Calculated properties

We ran LDA on Cd-site Sc (Sc(Cd)) in chalcopyrite As₂CdSi (1 in 8) (remark: doubtful: it includes the strain energy of another functional's geometry) and found that its substitution energy is -0.5 eV.
When S-site F (F(S)) (next to 1 Mo and 2 W) in orthorhombic ordered W₀.₅Mo₀.₅SSe [Pmm2] (1 in 8) is calculated with rVV10, the total spin moment ms of the cell is 1 μ_B and the maximum site-projected spin moment is 0.628 μ_B.
We ran HSE06 on Se-site S (S(Se)) in rhombohedral Pd₃Se₂Tl₂ [R3̄m] (1 in 8) and found that its substitution energy is 0.0 eV.
When tetragonal AgCl₆Cs₂Pb [I4/m] is calculated with PBEsol, the unit-cell parameter a is 7.505 angstrom and the length of lattice vector c is 10.57 angstrom.